Computed values

HfVO₄ [C2/m], bands: r2scan, kelvin: 600; r2SCAN+DMFT on the frontier bands at 600 K; single-axis instantaneous local moment (frontier-band DMFT): 1 μB
Ca₅Bi₆O₈Cl₁₂ [Immm]; perturbation theory (r2SCAN); optical dielectric constant (AMSET input): 3.9
Al₂VO₅ [Cmcm]; Boltzmann equation in r2SCAN+U; mean phonon Γ/ω at 300 K (r2SCAN+U BTE): 8.81 %
In₄PbBi₃ [I4/mcm]; r²SCAN; vF (rms): 6.22 10⁵ m/s; ħω_p,a: 4.38 eV; plasma frequency along the b axis: 4.38 eV; Drude plasma frequency for E ∥ c: 2.38 eV
La₄SnTe₃ [P2/c]; phonons alone in r2SCAN, at 300 K; electron λ_mfp (300 K, r2SCAN): 7.9 nm
YTa₂N₄ [Pnma]; r²SCAN; E_form: -1.49 eV/atom
Sr₂Cu₂ZnO₂S₂ (105) [I4/mmm]; r2SCAN+rVV10; ionisation energy: 3.59 eV
Cd₅Se₄S [I4̄]; r2SCAN+rVV10; E_form: -0.74 eV/atom
Bi₄Ta₂O₁₁ [P1̄]; MPB, on r2SCAN with the gap of HSE06; lower wavelength bound of a waveguide's anomalous-dispersion regime: 631 nm
BaBi₂O₆ [P3̄1m]; r2SCAN+rVV10; net spin moment: 0.00 μB/atom
CuCd₂BS₄ [I4̄]; TASK; theoretical Eg^dir − Eg (TASK): 0.00 eV
Hf₂ZrIrN [Cmcm]; Ziman's formula (on r2SCAN's electron-phonon coupling, with PBEsol's spin-orbit correction); (1/ρ)(dρ/dT) of the phonon-limited resistivity at 300 K in r2SCAN with any SOC correction: 0.368 % per K
ScMo2 [Fd-3m]; r²SCAN; ρ(300 K): 23.2 micro-ohm cm
TiVSnC [P6₃mc]; PBEsol; bulk modulus B0: 151 GPa
Sc₆WO₁₂ [R3̄], temperature: 300; HSE06; κL along the highest-κL direction (BTE, HSE06, 300 K): 6.81 W/mK; orientation-averaged phonon thermal conductivity at 300 K excluding phonon-isotope scattering (BTE with the HSE06 hybrid functional): 5.81 W/mK; 4ph share of the total scattering rate of heat-carrying phonons at 300 K (HSE06 phonon BTE): 5.0 %; phonon MFP at 50% of cumulative κL at 300 K from the HSE06 Boltzmann transport equation: 49.5 nm; lattice contribution to the a-axis thermal conductivity at 300 K (HSE06 + BTE): 5.30 W/mK; phononic thermal conductivity κph parallel to the crystallographic b axis at 300 K from the BTE at the HSE06 level: 5.30 W/mK
Ho₄GaGe₃ [Pmm2]; r²SCAN; average volume per atom: 22.4 Å^3/atom
InGaAl₂O₆ [C2/c]; a thermal average over PBEsol's bands (fitted to HSE06's); HSE06 conductivity effective mass of electrons: 0.369 m_0; hole conductivity effective mass (HSE06 bands): 2.559 m_0
Zr₃O [R3̄c]; PBEsol; bulk modulus B0: 143 GPa
MgHgTeSe [R3m]; Boltzmann equation in r2SCAN+rVV10; r2SCAN BTE coherent share of κ_lat at 300 K: 5.63 %; lattice thermal conductivity anisotropy κ_max/κ_min at 300 K (dispersion-corrected r2SCAN): 2.13; κ_lat along the lowest-conductivity axis (T = 300 K, r2SCAN+rVV10): 0.91 W/mK; mode-averaged phonon linewidth normalized by frequency at 300 K in r2SCAN with van der Waals corrections: 6.9 %; direction-averaged lattice contribution to the thermal conductivity at 300 K from Boltzmann transport theory at the r2SCAN level: 1.59 W/mK
Re₄As₅S₄ [F4̄3m]; r²SCAN; mean imaginary relative permittivity ε″ due to interband transitions in the 800–2500 nm range: 6.1; volume-normalized absorption cross-section of a small spherical particle in water, averaged over λ = 700–1350 nm: 2.0 μm² per μm³; volume-normalized absorption cross-section of a small spherical particle in water, averaged over λ = 400–700 nm: 7.2 μm² per μm³
RbPbIO₆ [P6₃22], gap: HSE06, wavelength: 589, thickness: 500; r2SCAN with independent particles and HSE06's gap, at 589 nm; real part of the refractive index at 589 nm (provided the direct gap exceeds the photon energy): 1.84; optical birefringence at λ = 589 nm (provided ħω is below the direct bandgap): 0.117
Cu₂CdSnTe₂S₂ [Fmm2]; r2SCAN+rVV10; density ρ: 5.61 g/cm³; signed distance to the hull of all other phases (positive above): 58 meV atom⁻¹; cohesive energy per atom: 3.37 eV/atom
Cu7S4 [Pnma], (101) surface; r²SCAN; surface energy per unit area: 0.30 J m⁻²
monoclinic AlNbO4 [C2/m]; HSE06; κL along the highest-κL direction (BTE, HSE06, 300 K): 21.73 W/mK
BiSc(PO₄)₂ [I4̄m2], temperature: 300, grain: 20, mass of: Sc, mass: 88.9; Boltzmann equation in r2SCAN, with Sc's mass set to 88.9; orientation-averaged phonon thermal conductivity at 300 K from the Boltzmann transport equation using r²SCAN and a modified mass for one element: 3.06 W/mK; lattice thermal conductivity along the most conductive direction at 300 K (BTE, r2SCAN, atomic mass of one element changed): 3.88 W/mK; lattice thermal conductivity along the least conductive direction at 300 K (BTE, r2SCAN, one element's atomic mass modified): 2.64 W/mK; κL,max/κL,min at 300 K (r²SCAN, BTE, mass of one element modified): 1.47; isotopically pure average lattice thermal conductivity at 300 K (r2SCAN, BTE, one element's mass changed): 3.06 W/mK; average frequency-normalised phonon broadening at 300 K from Boltzmann transport in r2SCAN with a modified mass for one element: 2.57 %
Bi2Sn2Te5 [P-3m1]; r2SCAN+rVV10; E_form: -0.28 eV/atom
RbSc₃Se₄ [P6₃/mmc]; r²SCAN; line resistivity at 8 nm linewidth and 300 K (square cross-section, r2SCAN with any spin-orbit coupling correction): 116.9 micro-ohm cm; Drude momentum relaxation time of electrons at 300 K in r2SCAN, with any spin-orbit coupling correction included: 4.9 fs; r2SCAN Ziman electron-phonon resistivity at 77 K, SOC-corrected where applicable: 25.12 micro-ohm cm; ħω_p (r2SCAN, incl. any SOC correction): 2.66 eV; (1/ρ)(dρ/dT) of the phonon-limited resistivity at 300 K in r2SCAN with any SOC correction: 0.353 % per K; resistivity anisotropy ρ_max/ρ_min: 6.96
CdZn₂S₃ [Cc]; r²SCAN; lattice thermal conductivity along the a axis at 300 K from the Boltzmann transport equation with r2SCAN: 11.25 W/mK; lattice contribution to the thermal conductivity along b at 300 K (Boltzmann transport, r2SCAN meta-GGA): 9.96 W/mK; phonon thermal conductivity along the c axis at 300 K from r2SCAN Boltzmann transport calculations: 10.86 W/mK; phonon mean free path at 50% cumulative lattice thermal conductivity at 300 K (BTE, r2SCAN): 233.5 nm; average lattice thermal conductivity κL at 300 K without isotope scattering (Boltzmann transport equation, r2SCAN): 10.98 W/mK; τ_4ph⁻¹/τ_tot⁻¹ for heat-carrying modes (r2SCAN-BTE, T = 300 K): 16.5 %
Zn₂Si₂AsP₃ [C2]; phonons at Γ and the response to a field (r2SCAN); static dielectric constant used in AMSET: 11.6; effective polar optical phonon energy ħω_po: 46 meV
PbLa₃O₂ [I4/mmm]; r²SCAN; density ρ: 7.58 g/cm³; signed distance to the hull of all other phases (positive above): 7 meV atom⁻¹; cohesive energy per atom: 5.76 eV/atom; N(EF): 0.35 per eV per atom
Y₂PbTe [I4₁/amd]; r2SCAN+rVV10; shear modulus: 36 GPa; E-modulus: 91 GPa
Y₄BiS₂ (023) [Cmcm]; r²SCAN; surface energy per unit area: 0.90 J m⁻²